## Ca₂ZnO₃ (P-3m1)
DFT (r2SCAN) results
remark: without LO-TO splitting
highest Γ-point phonon frequency: 534 cm⁻¹